First-principles data

When Cs3MoO3H3 in R3 (-1% uniaxial strain along [1-100]) is calculated with r2SCAN, the E(ε) − E(0) is 0.248 meV atom⁻¹ and the axial stress under uniaxial loading (tensile positive) is -0.316 GPa.
We ran HSE06+D3(BJ) on ordered In0.5Ga0.5S0.5Se0.5 in P3m1 and found that its theoretical VBM–CBM gap is 1.2 eV.
We ran r2SCAN+rVV10 on Hf2 Se3 Te3 Zr1 in P3m1 (fixed Hf2TiSe3Te3 cell) and found that its average DOS within approximately ±0.2 eV of the Fermi level is 0.204 states/eV per atom.
We ran HSE06 on Si1 Te2 in P6_3/mmc and found that its theoretical VBM–CBM gap is 0.0 eV.